Simulation summary

With r²SCAN molecular dynamics, we obtain for one impact of a neutral 5 eV H atom on initially clean buckled-dimer Si(100)-p(2×2) with 10.2 Cl atoms added per nm² (incident along the surface normal, aim point 0.1 Å from the topmost Si, trajectory 1.85 Å from Cl (1.0 Å above the top) and 0.10 Å from a top Si, T = 0 K) (remark: one trajectory, not a mean) a H projectile depth at deepest penetration (from the topmost host atom, positive downward) of -1.06 Å, a closest approach d_min of the incident particle to any Cl atom of 1.88 Å, a closest approach d_min of the incident particle to any Si atom of 1.07 Å, a highest single-atom silicon recoil energy in the target of 0.38 eV and a highest single-atom chlorine recoil energy in the target of 0.08 eV.
Calculations on one impact of a neutral 5 eV H atom on rearranged form of amorphous Al2O3 with F (incident along the normal, aimed at a point 0.1 Å from the highest Al atom, on a line that passes 0.84 Å from F 1.3 Å above the top and 0.10 Å from Al at the top, slab at 0 K) with r²SCAN molecular dynamics (remark: one trajectory, not a mean; a learned potential made the glass) yield a H projectile depth at deepest penetration (from the topmost host atom, positive downward) of -1.15 Å, a closest approach d_min of the incident particle to any Al atom of 1.32 Å, a closest approach d_min of the incident particle to any F atom of 1.03 Å, a closest approach d_min of the incident particle to any O atom of 1.68 Å, a highest single-atom aluminum recoil energy in the target of 0.14 eV and a highest single-atom oxygen recoil energy in the target of 0.10 eV.